{"formula": "gas-phase reaction TiI4 + CH3SH → Ti(CH3S)I3 + HI", "xc": "ωB97M-V//ωB97X-D3(BJ)", "Eckart tunneling coefficient of the highest-lying transition state at 100 °C": 1.1, "Eckart tunneling coefficient of the highest-lying transition state at 200 °C": 1, "Eckart tunneling coefficient of the highest-lying transition state at 300 °C": 1, "Eckart tunneling coefficient of the highest-lying transition state at 400 °C": 1}
{"formula": "gas-phase protolysis MoHCp(CO)3 + N2H4 → MoH(NH2NH)(CO)3 + CpH", "xc": "ωB97M-V//ωB97X-D3(BJ)", "Eckart tunneling coefficient of the highest-lying transition state at 100 °C": 1, "Eckart tunneling coefficient of the highest-lying transition state at 200 °C": 1, "Eckart tunneling coefficient of the highest-lying transition state at 300 °C": 1, "Eckart tunneling coefficient of the highest-lying transition state at 400 °C": 1}
{"formula": "gas-phase Al(CH3CH(CH3)O)(CH3O)(CH3) + CH3OH → Al(CH3CH(CH3)O)(CH3O)2 + CH4", "xc": "ωB97M-V//ωB97X-D3(BJ)", "Eckart tunneling coefficient of the highest-lying transition state at 100 °C": 1, "Eckart tunneling coefficient of the highest-lying transition state at 200 °C": 1, "Eckart tunneling coefficient of the highest-lying transition state at 300 °C": 1, "Eckart tunneling coefficient of the highest-lying transition state at 400 °C": 1}
{"formula": "gas-phase ligand-exchange reaction WH3(O)Cl + SiH4 → WH4(O) + SiH3Cl", "xc": "ωB97M-V//ωB97X-D3(BJ)", "Eckart tunneling coefficient of the highest-lying transition state at 100 °C": 1, "Eckart tunneling coefficient of the highest-lying transition state at 200 °C": 1, "Eckart tunneling coefficient of the highest-lying transition state at 300 °C": 1, "Eckart tunneling coefficient of the highest-lying transition state at 400 °C": 1}
{"formula": "gas-phase protolysis of cyclopentadienylindium(I) with HBr to InBr + CpH", "xc": "ωB97M-V//ωB97X-D3(BJ)", "Eckart tunneling coefficient of the highest-lying transition state at 100 °C": 1.8, "Eckart tunneling coefficient of the highest-lying transition state at 200 °C": 1.5, "Eckart tunneling coefficient of the highest-lying transition state at 300 °C": 1.3, "Eckart tunneling coefficient of the highest-lying transition state at 400 °C": 1.2}
{"formula": "gas-phase abstraction Pt(CH3)2(cod) + Br → Pt(CH2)(CH3)(cod) + HBr", "case": "cod: 1,5-cyclooctadiene", "xc": "ωB97M-V//ωB97X-D3(BJ)", "Eckart tunneling coefficient of the highest-lying transition state at 100 °C": 1, "Eckart tunneling coefficient of the highest-lying transition state at 200 °C": 1, "Eckart tunneling coefficient of the highest-lying transition state at 300 °C": 1, "Eckart tunneling coefficient of the highest-lying transition state at 400 °C": 1}
{"formula": "the gas-phase protolysis InF3 + CH3C(O)OH → In(CH3C(O)O)F2 + HF", "xc": "ωB97M-V//ωB97X-D3(BJ)", "Eckart tunneling coefficient of the highest-lying transition state at 100 °C": 1, "Eckart tunneling coefficient of the highest-lying transition state at 200 °C": 1, "Eckart tunneling coefficient of the highest-lying transition state at 300 °C": 1, "Eckart tunneling coefficient of the highest-lying transition state at 400 °C": 1}
{"formula": "gas-phase protolysis Pt(MeCp)(CH3)2Cl + HCl → Pt(MeCp)(CH3)Cl2 + CH4", "xc": "ωB97M-V//ωB97X-D3(BJ)", "Eckart tunneling coefficient of the highest-lying transition state at 100 °C": 1.2, "Eckart tunneling coefficient of the highest-lying transition state at 200 °C": 1.1, "Eckart tunneling coefficient of the highest-lying transition state at 300 °C": 1.1, "Eckart tunneling coefficient of the highest-lying transition state at 400 °C": 1.1}